Calculated properties

[WC] SrAgAs in P6_3/mmc, neutral F_i center, 24-atom cell, from the pure elements (remark: doubtful: it includes the strain energy of another functional's geometry): formation energy = -3.69 eV
[PET-OMat-S (machine-learned potential)] GeSb2Se2Te2 in R3m, neutral v_Te center (3-fold site), 28-atom cell, from the pure elements (remark: doubtful: it includes the strain energy of another functional's geometry): formation energy = 1.23 eV
[DFT-r2SCAN] Ge2SiN4 in P2_1/m, neutral v_N center (site 3 of 4), 28-atom cell, from the pure elements: formation energy = 3.13 eV
[DFT-r2SCAN] MgHgZn3S5 in Cm, neutral Hg-on-Zn antisite (site 3 of 3), 30-atom cell, from the pure elements (remark: doubtful: it includes the strain energy of another functional's geometry): formation energy = 1.65 eV
[DFT-r2SCAN] KBa3Ru2O9 in P63/mmc, neutral Ru vacancy, 30-atom cell, from the pure elements (remark: doubtful: it includes the strain energy of another functional's geometry): formation energy = 9.06 eV
[DFT-PBE] Ga3AlP4 in Pmm2, neutral Al_Ga center (site 2 of 2), 32-atom cell, from the pure elements: formation energy = -0.40 eV
[DFT-PBEsol] InAlO3 in C2/m, neutral v_O center (site 1 of 3), 30-atom cell, from the pure elements: formation energy = 4.70 eV
[DFT-PBE] Pb4Al2TaNbO12 in I4/mmm, neutral Al_i center, 40-atom cell, from the pure elements: formation energy = 2.24 eV
[PET-OMat-S (machine-learned potential)] SnGe3Si2N8 in Pm, neutral v_Si center (site 1 of 2), 28-atom cell, from the pure elements: formation energy = 10.89 eV
[DFT-PBE] CdZnO2 in P3m1, neutral Cd_Zn center (site 2 of 3), 36-atom cell, from the pure elements (remark: doubtful: it includes the strain energy of another functional's geometry): formation energy = 1.11 eV
[PBE+D3(BJ)] TaMoS2Se2 in P3m1, neutral v_Mo center, 24-atom cell, from the pure elements: formation energy = 5.74 eV
[optB88-vdW] LiNbO3-type LiTaO3, neutral Li_Ta center, 40-atom cell, from the pure elements (remark: doubtful: it includes the strain energy of another functional's geometry): formation energy = 12.66 eV
[DFT-PBEsol] Ba2LaTaO6 in C2/m, neutral Ta_i center, 30-atom cell, from the pure elements: formation energy = 7.19 eV
[DFT-PBEsol] W3MoSi8 in P2/m, neutral C interstitial, 24-atom cell, from the pure elements: formation energy = 4.41 eV
[DFT-PBEsol] HfZrGe2O8 in I-4, neutral Zr_Ge center (site 2 of 2), 24-atom cell, from the pure elements: formation energy = -4.53 eV
[DFT-PBEsol] Zn2SeTe in P3m1, neutral Zn vacancy (next to 1 Se and 3 Te), under +3% of biaxial strain in the (0001) plane, 36-atom cell, from the pure elements: formation energy = 2.54 eV
[DFT-PBEsol] Cd4SSeTe2 in Pm, neutral Te vacancy (site 1 of 2), 32-atom cell, from the pure elements: formation energy = 1.72 eV
[DFT (LDA)] In5AlP4As2 in P3m1, neutral Al_In center (site 4 of 5), 36-atom cell, from the pure elements (remark: doubtful: it includes the strain energy of another functional's geometry): formation energy = -0.62 eV
[SevenNet-0 (machine-learned potential)] TaSiC2 in P63mc, neutral C vacancy (next to 1 Si and 3 Ta), 32-atom cell, from the pure elements: formation energy = 1.93 eV
[DFT-PBEsol] ferroelectric orthorhombic ZrO2, neutral v_O center (4-fold site), 24-atom cell, O-rich: formation energy = 5.96 eV
[PET-OMat-S (machine-learned potential)] CuAlTe2 in R-3m, neutral H_i center, 28-atom cell, from the pure elements: formation energy = 0.80 eV
[PET-OMat-S (machine-learned potential)] RuNiSi in Pm, neutral v_Ni center (site 3 of 4), 24-atom cell, from the pure elements: formation energy = 1.31 eV
[SevenNet-0 (machine-learned potential)] Ge7Si5 in Cm, neutral Si vacancy (site 1 of 5), 36-atom cell, Si-rich: formation energy = 1.45 eV
[DFT-r2SCAN] In3GaN3As in P3m1, neutral N vacancy (next to 4 In), 32-atom cell, from the pure elements: formation energy = 0.95 eV
[PET-OMat-S+D3(BJ) (machine-learned potential)] Ga5AlAs6 in P3m1, neutral Al vacancy, 48-atom cell, from the pure elements: formation energy = 3.29 eV
[DFT-PBE] In2GaAlAs4 in P-42m, neutral Al-on-In antisite, 32-atom cell, from the pure elements: formation energy = -0.49 eV
[DFT-PBEsol] PtNi2 in Immm, neutral v_Pt center, 27-atom cell, Pt-rich: formation energy = 2.02 eV
[DFT-PBE] Hf3ZrO8 in Pmm2, neutral v_Hf center (site 2 of 2), 24-atom cell, from the pure elements (remark: doubtful: it includes the strain energy of another functional's geometry): formation energy = 15.96 eV
[DFT-r2SCAN] orthorhombic LiGaS2, neutral v_S center (site 2 of 2), 32-atom cell, from the pure elements: formation energy = 3.07 eV
[DFT-PBEsol] HfPtSi2 in Pmn2_1, neutral v_Hf center, 32-atom cell, from the pure elements: formation energy = 2.43 eV
[DFT (LDA)] alpha-AlF3 in R-3c, neutral v_F center, 32-atom cell, Al-rich (remark: doubtful: it includes the strain energy of another functional's geometry): formation energy = 2.22 eV
[DFT (LDA)] Sc4Y3N7 in C2/m, neutral F_i center, 42-atom cell, from the pure elements (remark: doubtful: it includes the strain energy of another functional's geometry): formation energy = -1.61 eV